Compound  Space group  Case  Theory  Remark  Result
H in place of one Ni atom 0.5 Å below the Ni/Si-terminated NiSi(111) surface  -  axes b < a < c, H sits at the side of the vacancy, whose formation is included  rev-vdW-DF2  this method missed its lab check on pure metals; metastable, as the impurity lies lower away from the site  substitution energy (H taken from gaseous ½ H2, Ni returned to ferromagnetic solid Ni) 1.40 eV; segregation energy (from the like site 4.0 Å deep, negative if this site is favored) -0.98 eV
orthorhombic hafnium oxide (HfO2)  Pca2_1, #29  point defect H_i, charge 0, spin 1/2, about C1 symmetry, nucleus: Hf with 7 O at 2.08 to 2.25 Å and 1 H at 2.54 Å, 2.54 Å from the atom with the most spin  HSE06 hybrid DFT  hardly checked against measurements for such a metal; this charge is never the stable one; the electron may be partly the host's own; the orbital term is left out, and may be large; the isotropic part lacks core polarization  isotropic ¹⁷⁷Hf hyperfine coupling a 11.6 MHz; axial ¹⁷⁷Hf hyperfine coupling b (A∥ = a + 2b) 9.59 MHz
Rh(111) with an adatom  -  reaction RhCl2(PMe3)* + PMe3(g) → RhCl2(PMe3)2* at the added Rh atom (originally bonded to 3 Rh), 1.55 nm² cell  rev-vdW-DF2//r2SCAN+rVV10  not checked against measurements; a state may be metastable; its electronic state is in doubt; r2SCAN+rVV10's magnetism here may be an artefact  reaction energy of the ligand's uptake -1.73 eV
hydroxylated α-quartz SiO2(0001) with 9.7 geminal silanols per nm²  -  1.44 nm² cell  HSE06//r2SCAN+rVV10  -  highest occupied level of the slab's upper half (relative to vacuum) -9.29 eV; lowest unoccupied level of the slab's upper half (relative to vacuum) -1.64 eV
Ir(111)-(2×2)-O (θ = 1/4, fcc sites)  -  O atom (in C5MoO5; bonded to C; O-C 1.13 Å) of reacted Mo(CO)6 (split into C5MoO5 (on Ir and O) and CO (on Ir)), coverage 0.98 per nm²  r2SCAN on r2SCAN+rVV10 geometries  other products may be lower  Bader charge of O (ground state) -1.07 e
CH2C(CH2)OH/Cu(111) adsorption system  -  -  r2SCAN+rVV10//rev-vdW-DF2  the same calculation in rev-vdW-DF2 missed its lab check  formation energy (against CH4(g), H2O(g) and H2(g)) 3.47 eV
tetragonal dihafnium silicide (Hf2Si)  I4/mcm, #140  point defect Hf_i, in an open site, not as a dumbbell, lowest such form found  RPBE + dilute-defect thermodynamics with r2SCAN vibrations  not checked against measurements  log10 of the equilibrium concentration per lattice site at 400 °C (stoichiometric crystal) -51.2; log10 of the equilibrium concentration per lattice site at 400 °C (0.2 at.% excess Hf) -44.0; log10 of the equilibrium concentration per lattice site at 400 °C (0.2 at.% excess Si) -56.1
splitting of the silicon–oxygen bond in Si(OH)3-OH by the joint action of HF and the H3O⁺ cation in water  -  3 further explicit waters, etchant at 1 mol/L, its parts already together, associative path  ωB97M-V/SMD//B3LYP-D4  this method missed its lab check; the change with temperature is unreliable  Gibbs energy barrier at 80 °C (largest rise from the reactants or any minimum reached first) 70.4 kJ/mol; log10 of the Eyring rate per bond in s⁻¹ (80 °C, 1 mol/L of preassociated etchant) 2.5
a-InGaZnO4 (low density, 5.53 g/cc)  -  O atom (bonded to 1 In and 2 Ga; 3.68 Å from the defect) at interstitial H (charge -1; as H on metal; nearest metals Zn at 1.7 Å, In at 1.9 Å, Zn at 2.9 Å, In at 2.9 Å and In at 3.4 Å)  r2SCAN meta-GGA  not checked against measurements; a learned potential made the glass; usually not the lowest form at this charge; without the cell's charged background, about 0.2 eV higher per unit of positive charge; with the core hole its sign may differ  initial-state O 1s binding-energy shift (relative to its element's mean in the defect-free film) 0.76 eV; initial-state O 1s binding-energy shift (relative to the same atom without the defect) 0.01 eV
Si(100)-2×1 surface with one NH2 and one H per dimer and all NH2 groups aligned on one side of the row  -  reaction N-H* + SiH(NMe2)3 → N-SiH(NMe2)2* + HNMe2 (first ligand exchange), 1.18 nm² cell  HSE06-D3(BJ)//r2SCAN+rVV10  not checked against measurements  adsorption energy before reaction (negative if bound) -0.68 eV; reaction energy (from the separated reactants to the separated products) -0.55 eV; reaction energy (from the separated reactants to the separated products, at the best site found) -0.59 eV; reaction energy (from the separated reactants to the adsorbed products, before desorption) -0.86 eV; desorption energy of the gaseous product 0.31 eV
gas-phase dissociative electron attachment e⁻ + YCl2(SMe) → YCl(SMe)⁻ + Cl  -  -  r2SCAN-D4//ωB97X-D3(BJ)  not checked against measurements  thermochemical threshold energy at 0 K 4.35 eV
pair of neutral C and Kr atoms in vacuum  -  lowest electronic state found, relative to the separate atoms  scalar-relativistic CCSD(T)  not checked against measurements  interaction energy (1.5 Å apart) 4.725 eV; interaction energy (1.6 Å apart) 3.139 eV; interaction energy (1.8 Å apart) 1.431 eV; interaction energy (2 Å apart) 0.659 eV; interaction energy (2.2 Å apart) 0.291 eV; interaction energy (2.4 Å apart) 0.112 eV